Computed values

| Formula | Space group | System | Method | Remark | Result |
|---|---|---|---|---|---|
| ZnNiRhTa(100) slab | I4̄m2, #119 | 3.9 Å film | r²SCAN | - | density of states N(E) averaged over approximately EF ± 0.2 eV 0.551 states/eV per atom |
| ScSeS | P1̄, #2 | - | GGA-PBEsol | doubtful | average electron effective mass 0.24 m0 |
| Re₃P₄ | P1̄, #2 | neutral P-site vacancy (next to 1 P and 4 Re), 35-atom cell | HSE06 | - | density of states N(E) averaged over approximately EF ± 0.4 eV 0.297 states/eV per atom |
| ruthenium dioxide | Pa3̄, #205 | P-for-Ru substitution, 1 in 8 | HSE06 | - | density of states N(E) averaged over approximately EF ± 0.4 eV 0.351 states/eV per atom |